{"formula": "Ge/GaP0.5625Sb0.4375, pseudomorphic on Ge(110)", "xc": "HSE06 with spin–orbit coupling", "valence-band offset (first layer minus the second layer) [eV]": 0.277, "calculated Eg(first layer) [eV]": 0.716, "calculated Eg(second layer) [eV]": 1.207}
{"formula": "Ge/Si0.53125Ge0.34375Sn0.125, pseudomorphic on Ge(001)", "xc": "HSE06 with spin–orbit coupling", "valence-band offset (first layer minus the second layer) [eV]": 0.236, "calculated Eg(first layer) [eV]": 0.716}
{"formula": "Ge/In0.0625Al0.1875Ga0.75As0.75P0.25 on Ge(110)", "xc": "HSE06 with spin–orbit coupling", "valence-band offset (first layer minus the second layer) [eV]": 0.803, "calculated Eg(first layer) [eV]": 0.716, "calculated Eg(second layer) [eV]": 1.681}
{"formula": "Sr0.5Pb0.5SnO3/Ba0.5Sr0.5ZrO3, pseudomorphic on Ba0.5Sr0.5ZrO3(001)", "xc": "a dielectric-dependent hybrid with spin–orbit coupling", "valence-band offset (first layer minus the second layer) [eV]": 0.809, "calculated Eg(first layer) [eV]": 3.025, "calculated Eg(second layer) [eV]": 5.496}
{"formula": "Al0.25Ga0.75N/Al0.125Ga0.875N on GaN(0001)", "xc": "HSE06 with spin–orbit coupling", "remark": "this method failed a lab check: barrier for holes", "valence-band offset (first layer minus the second layer) [eV]": -0.076}
{"formula": "SrSnO3/LaAl0.25Sc0.75O3, pseudomorphic on AgTaO3(001)", "xc": "a dielectric-dependent hybrid with spin–orbit coupling", "valence-band offset (first layer minus the second layer) [eV]": -0.855, "calculated Eg(first layer) [eV]": 4.667, "calculated Eg(second layer) [eV]": 6.292}
{"formula": "CaZr0.75Ti0.25O3/YScO3 on SrTiO3(001)", "xc": "a dielectric-dependent hybrid with spin–orbit coupling", "valence-band offset (first layer minus the second layer) [eV]": -0.286, "calculated Eg(first layer) [eV]": 5.051, "calculated Eg(second layer) [eV]": 6.835}
{"formula": "β-Al0.75In0.5Ga0.75O3/β-Al0.25In0.5Ga1.25O3, pseudomorphic on β-Al0.75In0.5Ga0.75O3(001)", "xc": "a dielectric-dependent hybrid with spin–orbit coupling", "remark": "this method failed a lab check: barrier for holes", "valence-band offset (first layer minus the second layer) [eV]": -0.118}
{"formula": "Ge/In0.3125Ga0.6875P, pseudomorphic on Ge(110)", "xc": "HSE06 with spin–orbit coupling", "valence-band offset (first layer minus the second layer) [eV]": 0.965, "calculated Eg(first layer) [eV]": 0.716, "calculated Eg(second layer) [eV]": 1.926}
{"formula": "LaAl0.25Y0.75O3/PbHfO3, pseudomorphic on LaInO3(001)", "xc": "a dielectric-dependent hybrid with spin–orbit coupling", "valence-band offset (first layer minus the second layer) [eV]": -0.316, "calculated Eg(first layer) [eV]": 6.583, "calculated Eg(second layer) [eV]": 3.333}
{"formula": "K0.5Na0.5Ta0.25Nb0.75O3/LaGaO3, pseudomorphic on K0.5Na0.5Ta0.25Nb0.75O3(001)", "xc": "a dielectric-dependent hybrid with spin–orbit coupling", "valence-band offset (first layer minus the second layer) [eV]": 0.048, "calculated Eg(first layer) [eV]": 3.202, "calculated Eg(second layer) [eV]": 5.649}
{"formula": "AlSb/Hg0.0625Mg0.9375Se0.8125Te0.1875 on InAs(110)", "xc": "HSE06 with spin–orbit coupling", "valence-band offset (first layer minus the second layer) [eV]": 1.762, "calculated Eg(first layer) [eV]": 1.362, "calculated Eg(second layer) [eV]": 2.656}
{"formula": "BaHf0.25Ti0.75O3/BaSnO3, pseudomorphic on PbZr0.5Hf0.5O3(001)", "xc": "a dielectric-dependent hybrid with spin–orbit coupling", "valence-band offset (first layer minus the second layer) [eV]": 0.656, "calculated Eg(first layer) [eV]": 3.301, "calculated Eg(second layer) [eV]": 3.079}
{"formula": "β-Al0.75Ga1.25O3/β-Al0.25Ga1.75O3, pseudomorphic on β-Al0.25Ga1.75O3(010)", "xc": "a dielectric-dependent hybrid with spin–orbit coupling", "remark": "this method failed a lab check: barrier for holes", "valence-band offset (first layer minus the second layer) [eV]": -0.004}
{"formula": "Y0.5Bi0.5Sc0.5In0.5O3/AgTaO3, pseudomorphic on AgTaO3(001)", "xc": "a dielectric-dependent hybrid with spin–orbit coupling", "valence-band offset (first layer minus the second layer) [eV]": 0.359, "calculated Eg(first layer) [eV]": 4.333, "calculated Eg(second layer) [eV]": 3.324}
{"formula": "Al0.875Ga0.125N/In0.0625Al0.9375N, pseudomorphic on AlN(0001)", "xc": "HSE06 with spin–orbit coupling", "remark": "this method failed a lab check: barrier for holes", "valence-band offset (first layer minus the second layer) [eV]": -0.134}
{"formula": "β-AlGaO3/β-Al0.5Ga1.5O3, pseudomorphic on β-Al1.5In0.25Ga0.25O3(010)", "xc": "a dielectric-dependent hybrid with spin–orbit coupling", "remark": "this method failed a lab check: barrier for holes", "valence-band offset (first layer minus the second layer) [eV]": -0.086}
{"formula": "Sr0.5Pb0.5SnO3/SrHfO3, pseudomorphic on LaAl0.5Y0.5O3(001)", "xc": "a dielectric-dependent hybrid with spin–orbit coupling", "valence-band offset (first layer minus the second layer) [eV]": 0.923, "calculated Eg(first layer) [eV]": 3.347, "calculated Eg(second layer) [eV]": 6.319}
{"formula": "AgNbO3/Ba0.5Ca0.5SnO3, pseudomorphic on Ba0.5Ca0.5SnO3(001)", "xc": "a dielectric-dependent hybrid with spin–orbit coupling", "valence-band offset (first layer minus the second layer) [eV]": 1.266, "calculated Eg(first layer) [eV]": 2.204, "calculated Eg(second layer) [eV]": 4.005}
{"formula": "CaHf0.5Ge0.5O3/NaTaO3 on CaHf0.5Ge0.5O3(001)", "xc": "a dielectric-dependent hybrid with spin–orbit coupling", "valence-band offset (first layer minus the second layer) [eV]": -0.112, "calculated Eg(first layer) [eV]": 7.057, "calculated Eg(second layer) [eV]": 4.487}
{"formula": "Al0.6875Ga0.3125N/AlN on AlN(10−10)", "xc": "HSE06 with spin–orbit coupling", "remark": "this method failed a lab check: barrier for holes", "valence-band offset (first layer minus the second layer) [eV]": 0.289}
{"formula": "BiScO3/KNbO3 on SrZr0.25Sn0.75O3(001)", "xc": "a dielectric-dependent hybrid with spin–orbit coupling", "valence-band offset (first layer minus the second layer) [eV]": 0.348, "calculated Eg(first layer) [eV]": 3.458, "calculated Eg(second layer) [eV]": 2.772}
{"formula": "GaN/In0.0625Al0.5625Ga0.375N on GaN(10−10)", "xc": "HSE06 with spin–orbit coupling", "remark": "this method failed a lab check: barrier for holes", "valence-band offset (first layer minus the second layer) [eV]": 0.219}
{"formula": "Al0.875Ga0.125N/Al0.125Ga0.875N, pseudomorphic on AlN(0001)", "xc": "HSE06 with spin–orbit coupling", "remark": "this method failed a lab check: barrier for holes", "valence-band offset (first layer minus the second layer) [eV]": -0.723}